compound; space group; case; functional; remark; result
orthorhombic CrPd5Au6; Immm, orthorhombic; -; r²SCAN; not the ground state; "density of states within about 0.4 eV of the Fermi level 0.624 states/eV per atom; spin polarisation near the Fermi level 27.66 %; largest spin moment on one atom 3.805 μB"
NbIr3; Pm-3m; -; M11-L; -; density of states within about 0.4 eV of the Fermi level 0.295 states/eV per atom
hexagonal Ta3CN2; P-6m2, hexagonal; O_C, 1 in 8; HSE06; -; density of states within about 0.4 eV of the Fermi level 0.247 states/eV per atom
orthorhombic In4GeS3; Pmmn, orthorhombic; -; vdW-DF3-opt2; -; density of states within about 0.4 eV of the Fermi level 0.253 states/eV per atom
trigonal Au3Ag9Sn4; P3m1, trigonal; Pd_Ag (site 4 of 9), 11.1% Pd; r²SCAN; -; density of states within about 0.4 eV of the Fermi level 0.334 states/eV per atom
tetragonal ZrFe4P2; P4_2/mnm, tetragonal; V_P^{×}, 28-atom cell; PBEsol; -; "density of states within about 0.4 eV of the Fermi level 1.061 states/eV per atom; spin polarisation near the Fermi level 0.83 %; net spin moment of the cell 8.79 μB; largest spin moment on one atom 1.677 μB"
SrAu3Ge; C2/m; neutral Ge vacancy, 30-atom cell; r²SCAN; -; density of states within about 0.4 eV of the Fermi level 0.339 states/eV per atom
trigonal Zr5Te6; P-3m1, trigonal; W_Zr (site 2 of 4), 1 in 15; r²SCAN; -; density of states within about 0.4 eV of the Fermi level 0.594 states/eV per atom
rhombohedral La3Ir2; R-3, rhombohedral; Hf_La (14-fold site), 1 in 18; r2SCAN+SOC; -; density of states within about 0.4 eV of the Fermi level 0.771 states/eV per atom
Ni3Ti-type TiPt3; -; Pd_Pt (site 1 of 2), 1 in 24; r²SCAN; -; density of states within about 0.4 eV of the Fermi level 0.486 states/eV per atom
hexagonal Nb5MoC6; P-62m, hexagonal; -; PBEsol; -; "density of states within about 0.4 eV of the Fermi level 0.710 states/eV per atom; shear modulus (Hill average) 124.3 GPa; Young's modulus (Hill average) 327.6 GPa; highest zone-centre vibration of the computed cell 697.9 cm⁻¹; energy of mixing from MoC and NbC in the P-6m2 structure 8.058 meV/atom; Poisson's ratio (Hill average) 0.318"
tetragonal ScCoFeGe2; I-4m2, tetragonal; Ni_Fe, 1 in 5; PBEsol; -; density of states within about 0.4 eV of the Fermi level 0.740 states/eV per atom
tetragonal Mn2ZnGa; P4/mmm, tetragonal; -; PBEsol; -; "density of states within about 0.4 eV of the Fermi level 0.578 states/eV per atom; spin polarisation near the Fermi level -27.42 %; largest spin moment on one atom 2.642 μB"
monoclinic Ta3Nb2W5; P2/m, monoclinic; V_Nb^{×}, 40-atom cell; r²SCAN; -; density of states within about 0.4 eV of the Fermi level 0.755 states/eV per atom
rock-salt indium phosphide; Fm-3m, cubic; Ag_In, 3.7% Ag; SOGGA; doubtful; density of states within about 0.4 eV of the Fermi level 0.428 states/eV per atom
Au2Ag5Zn4; C2/m; Ni substituting for Zn (next to 7 Ag, 2 Au and 3 Zn), 1 in 12; r²SCAN; -; density of states within about 0.4 eV of the Fermi level 0.281 states/eV per atom
rhombohedral La8Ge3Se5; R-3m, rhombohedral; V_Se^{×} (site 3 of 3), 32-atom cell; LDA; -; density of states within about 0.4 eV of the Fermi level 0.415 states/eV per atom
delta-Pd2Al3; P-3m1; W substituting for Pd, 1 in 18; MS-PBEl; -; density of states within about 0.4 eV of the Fermi level 0.322 states/eV per atom
tetragonal Ba3SrIn4P4; I4mm, tetragonal; -; optB88-vdW; -; density of states within about 0.4 eV of the Fermi level 0.323 states/eV per atom
cubic Cu2In; Fd-3m, cubic; Ga_In, 1 in 8; r²SCAN; doubtful; density of states within about 0.4 eV of the Fermi level 0.267 states/eV per atom
RuNbO4; P-421m; -; HSE06; -; density of states within about 0.4 eV of the Fermi level 0.260 states/eV per atom
Ti2CSi; P63/mmc; Ga substituting for Si, 5.56% Ga; r²SCAN; -; density of states within about 0.4 eV of the Fermi level 0.360 states/eV per atom
Ta4WTiC6; P3m1; Hf substituting for Ta (site 2 of 4), 1 in 16; r2SCAN+SOC; -; density of states within about 0.4 eV of the Fermi level 0.300 states/eV per atom
tetragonal MnPt5P; P4/mmm, tetragonal; N_i^{×}, 28-atom cell; AM05; -; "density of states within about 0.4 eV of the Fermi level 0.427 states/eV per atom; spin polarisation near the Fermi level 16.39 %; net spin moment of the cell 17.53 μB; largest spin moment on one atom 3.870 μB"